Simulation summary

## in-plane F diffusion in the Σ5 (210)/[001] symmetric tilt GB of BCC W
r2SCAN results
remark: this method missed its lab check
relative energy of substitutional F, referenced to the most stable F state there: 0.00 eV
energy of interstitial F above the most favourable F configuration there: 0.19 eV

## F diffusion along the symmetric tilt grain boundary of hcp Ru with boundary plane (10-12) and tilt axis [1-210]
PBEsol results
remark: the same calculation in r2SCAN missed its lab check
relative energy of substitutional F, referenced to the most stable F state there: 0.00 eV
relative stability of the F_Ru–V_Ru pair (energy above the most stable F state there): 0.61 eV
energy of interstitial F above the most favourable F configuration there: 0.43 eV